[r2SCAN] InGaZnO4 (amorphous, quench rate = 3 K/ps), O atom (bonded to 2 Ga and 1 Zn; 3.22 Å from the defect) at interstitial H (charge -1; as a hydroxyl; nearest metals Ga at 2.4 Å, Zn at 2.6 Å, Ga at 2.6 Å, In at 2.7 Å and In at 2.9 Å) (remark: not checked against measurements; a learned potential made the glass; metals trap two of the electrons, and in HSE06 such forms are almost never as stable as charge +1; includes a lasting rearrangement of the glass; without the cell's charged background, about 0.2 eV higher per unit of positive charge; with the core hole its sign may differ): O 1s BE shift (initial state only) vs. mean O BE of the defect-free film = 0.26 eV, O 1s binding energy shift in the initial-state approximation, relative to the same atom without the defect = -0.01 eV